Calculated properties

DD-r2SCAN predicts that the Zn-La pair (Zn(Al)–La(Al)) in alpha-aluminium oxide [R-3c] (energetically preferred configuration in each charge state) (remark: not checked against measurements) has a (0/-) level relative to the valence band maximum of 2.65 eV, a pressure coefficient of ε(0/-1) − E_V of 3 meV/GPa and a pressure dependence of the (0/-1) level depth below E_C, d(E_C − E_T)/dP of 47 meV/GPa.
harmonic transition-state theory on RPBE//rev-vdW-DF2 predicts that the reaction Ti(cyclo[CCHCHCHCH])(N(CH3)2)3* → Ti(N(CH3)2)3* + cyclo[CCHCHCHCH]* on Si/Ti-terminated C54-TiSi2(131) (axes a < b < c) (remark: an adsorbate's ring lies on the surface, and has nearly left its metal; the barrier may be too low, as DFT didn't follow the whole path) has a lg(k_fwd/s⁻¹) at 200 °C of 8.2, a lg(k_fwd/s⁻¹) at 300 °C of 9.2 and a lg(k_fwd/s⁻¹) at 400 °C of 9.9.
ωB97M-V/SMD//B3LYP-D4 gives the first transition state in the aqueous oxidation of the Si-Ge bond of SiH2(OH)-GeH3 (a cluster model of SiGe) by peracetic acid with HF (3 further explicit waters, etchant at 1 mol/L, its parts already together, multistep oxidation; at this point: Si-F forms and 5 H transfers) a Wiberg bond order between the central Si and the leaving Ge of 0.93, an IAO atomic charge at the Si centre of 0.95 e, a leaving Ge atom charge (IAO) of 0.13 e and a Wiberg bond index of the forming Si–F bond of 0.37.
HSE06//r2SCAN+rVV10 gives an isolated V adatom on Cl-passivated Si(111) with one Cl per top-layer Si atom (remark: the same calculation in r2SCAN+rVV10 missed its lab check on barriers; the adatom is metastable, as it's lower once it enters or rearranges the surface; it may sink or react before it hops; the program warned about an electronic state; may depend on the cell and k-mesh) an E_a for hopping along the fast-diffusion direction of 0.168 eV.